Computed values

| crystal | case | theory | remark | result |
|---|---|---|---|---|
| Ru(0001)-p(2×2)-O (θ = 1/4, hcp sites) | Br atom (bonded to Hf, and to 3 Ru of the surface; one of 2 alike) of intact adsorbed HfBr4, coverage 0.99 per nm² | PBEsol ΔSCF on r2SCAN+rVV10 geometries | not checked against measurements; partly dissociated, with a bond stretched by over 18%; a bond of the surface opens | core-level Br 3d5/2 binding-energy shift (relative to Br bonded to Hf in gaseous HfBr4, after adding the adsorbate-free surface's work function) -1.44 eV |
| diffusion of the Cu vacancy along the coincidence interface of Al-terminated θ-CuAl2(001) with TiN(001) | matched at 1:4 surface cells, rotated by 0°, TiN strained by 0.3% and 0.3% | r2SCAN | this method missed its lab check; an idealized interface | migration barrier (along [010]) 1.20 eV; migration barrier (along [-100]) 1.20 eV; migration barrier in the easiest direction minus the bulk's 0.36 eV; migration barrier in the easiest direction minus the bulk's, plus the segregation energy 0.42 eV |
| amorphous oxide of In and Ga in the atomic ratio 1:1 | In atom (bonded to 6 O and 1 H; to 6 O without the defect; 2.33 Å from the defect) at interstitial H (charge -1; as H on metal; nearest metals In at 1.9 Å, In at 2.3 Å, In at 2.7 Å, In at 3.2 Å and Ga at 3.4 Å) | HSE06 on r2SCAN geometries | such values missed their lab check, which had only other elements; a learned potential made the glass; usually not the lowest form at this charge | quadrupole coupling C_Q of ¹¹⁵In -185 MHz |
| wurtzite AlN with Sc on 25% of the cation sites | (0001) film at -3% biaxial strain, one quasi-random Al36Sc12N48 cell | PBEsol | the same calculation in r2SCAN+rVV10 missed its lab check | electromechanical coupling kt² 6.3 % |
| amorphous SiBCN with 8% H (modelled as Si28B24N54C8H10) | reaction Si-N + NH3 → Si-NH2 + H-N of one molecule with one Si-N bond, at one 1.84 Å bond picked for a low transition state and for a low product, with the attacked Si bonded to 4 N, and the leaving N to 3 Si at angles of 108° and 129° to the bond | rev-vdW-DF2 on r2SCAN+rVV10 geometries | barely checked against measurements; the glass is a bond-switching model; this glass's gap and easiest reactions may be those of defects; probably about 0.2 eV too low, to judge by coupled cluster on molecules | transition-state energy (relative to the free gas and the empty glass) -0.59 eV; activation barrier (from the molecule's lowest state beside the bond) 0.73 eV |
| adsorption system of N2O on hydroxylated TiO2(001) (anatase), 4.7 terminal OH nm^-2 | coverage 0.78 per nm², intact | rev-vdW-DF2//r2SCAN+rVV10 | not checked against measurements; the real surface's reconstruction is left out | adsorption energy (negative if bound) -0.28 eV |
| the reaction MoCl5* → MoCl4* + Cl* on Mo(110) precovered with 3.6 C2H5 per nm² | 1.12 nm² cell | harmonic transition-state theory on rev-vdW-DF2 | this method missed its lab check on clean surfaces' barriers; the layer rearranges into a higher form than its reference, and a lower one may exist; it may split as it lands; only an estimate, as no saddle converged; may be too fast, as any rise to the separated fragments isn't counted; further bonds break past the saddle | log10 of the forward rate constant in s⁻¹ (200 °C) 10.1; log10 of the forward rate constant in s⁻¹ (300 °C) 10.5; log10 of the forward rate constant in s⁻¹ (400 °C) 10.8 |
| interstitial H near the SiO2/4H-SiC interfaces on both polar faces | 4.1 Å into the amorphous SiO2 from interface 2, the C face, (000-1), of 4H-SiC against SiO2, bonded to 1 O at charge +1, bonded to 1 Si at charge -1, Fermi level at the VBM of 4H-SiC, against H2 molecules | r2SCAN | one site in one model; not checked against measurements | formation energy (charge +1) -0.96 eV; formation energy (charge 0) 2.27 eV; formation energy (charge -1) 3.99 eV |
| gaseous SO2F | name: fluorodioxosulfur | B2GP-PLYP-D3(BJ)//ωB97X-D3(BJ) | not checked against measurements | vertical ionization energy 11.82 eV; adiabatic ionization energy 10.63 eV; vertical electron affinity 2.96 eV; anion vertical detachment energy 4.43 eV |
| isolated He⁰–Nb⁰ atom pair | lowest electronic state found, classical scattering by the repulsive part of the potential, He striking Nb at rest, by laboratory energy | scalar-relativistic r2SCAN | not checked against measurements | nuclear stopping cross section (at 104 eV) 13.5 eV Å²; nuclear stopping cross section (at 313 eV) 20.2 eV Å²; nuclear stopping cross section (at 1043 eV) 26.4 eV Å²; nuclear stopping cross section (at 3129 eV) 27.3 eV Å² |
| clean W(110) surface | reaction Hf(NMe2)4 → C8H23HfN4* + H* (by C-H scission; Hf(NMe2)4 = tetrakis(dimethylamido)hafnium) at a full inhibitor layer of aniline (bound by aniline → C6H6N* + ½ H2; 2.0 per nm²), 1.48 nm² cell | r2SCAN+rVV10 | not checked against measurements; its electronic state is in doubt | activation barrier (from the adsorbed state) 0.54 eV |
| gaseous SiH3Ph | name: phenylsilane | ωB97X-D3(BJ) | - | zero-point energy 3.178 eV |
| (101) face of low cristobalite (SiO2) bearing 4.9 F atoms per nm² | etch step (*O)2SiF2 + HCl(g) → (*O)SiClF2 + *OH (HCl breaking the Si-O back bond; once the site has reacted with 1 HF), 1.63 nm² cell | rev-vdW-DF2//r2SCAN+rVV10 | r2SCAN+rVV10 missed its lab check on barriers | activation barrier (from the adsorbed state) 1.33 eV; transition-state energy (relative to the separated reactants) 1.14 eV; reverse barrier 0.80 eV; overall barrier (largest rise from any state to a later one) 1.33 eV |
| splitting of Mo(PF3)2* into Mo(PF3)* and PF3* on the tetragonal MoSi2(112) surface with silicon as the outermost layer | - | optB88-vdW//rev-vdW-DF2 | the same calculation in rev-vdW-DF2 missed its lab check | activation barrier from the adsorbed reactant 1.37 eV |
| dissociation of adsorbed SiICH2CHCH2 to adsorbed CH2CHCH2 and SiI on PtSi(011) | - | non-spin-polarized r2SCAN+rVV10//rev-vdW-DF2 | the same calculation in rev-vdW-DF2 missed its lab check; these minima needn't be the lowest | forward barrier from the local minimum just before the transition state 0.031 eV; reverse barrier from the local minimum just after the transition state 0.104 eV |
| amorphous Ga-Zn oxide (Ga:Zn = 1:2) | Ga atom (neighbours O at 1.82, 1.83, 1.87 and 1.87 Å; nearest metal Zn at 2.95 Å; 4.27 Å from the defect) at an O vacancy (charge +1; the missing O was bonded to 1 Ga and 3 Zn; nearest metals Ga at 1.7 Å, Zn at 1.8 Å, Zn at 2.6 Å, Zn at 2.6 Å and Zn at 3.5 Å) | HSE06 on r2SCAN geometries | not checked against measurements; a learned potential made the glass; this method's Ga and In couplings were 30 to 70% too small in two measured radicals; the isotropic part lacks core polarization; this form is never the stable one in HSE06 | isotropic ⁶⁹Ga hyperfine coupling 42.1 MHz; principal ⁶⁹Ga hyperfine value (smallest in size) 39.8 MHz; principal ⁶⁹Ga hyperfine value (middle in size) 40.3 MHz; principal ⁶⁹Ga hyperfine value (largest in size) 46.4 MHz |